{"formula": "Cs2MoSe4", "sg": "Pnma", "case": "at 300 K", "xc": "r²SCAN+rVV10", "lattice thermal conductivity along the a axis [W/m·K]": 0.29, "κL,b [W/m·K]": 0.47, "c-axis lattice thermal conductivity [W/m·K]": 0.29}
{"formula": "FeZr6Cl14", "sg": "Cmce", "case": "at T = 300 K", "xc": "r²SCAN+rVV10", "lattice thermal conductivity along the a axis [W/m·K]": 1.5, "κL,b [W/m·K]": 1.3, "c-axis lattice thermal conductivity [W/m·K]": 1.7}